Computed values

crystal	symmetry	system	theory	remark	result
SnGeSi2O8	Cmm2	-3% biaxial strain in the (001) plane	GGA-PBEsol	-	orientationally averaged effective hole mass (harmonic average) 1.304 mₑ; ΔE vs. the undeformed cell 23.96 meV per atom; avg. in-plane stress (+ = tension) -14.41 GPa
MgCd2S3	Cmc21	-	GGA-PBEsol	without LO-TO splitting	highest phonon wavenumber at q = 0 (without LO–TO splitting) 356 cm-1
Ca2 Mn1 O8 Ti2	C2/m	under biaxial strain of -1% in the (001) plane	PET-OMat-S (machine-learned potential)	-	min. optical phonon freq. at Γ (imag. as negative) 99.40 cm-1
niobium(IV) selenide	-	sheet	GGA-PBEsol	-	lattice constant a 3.418 Å; nearest-neighbor distance averaged over all atoms 2.587 Å; thickness between the outermost atoms 3.346 Å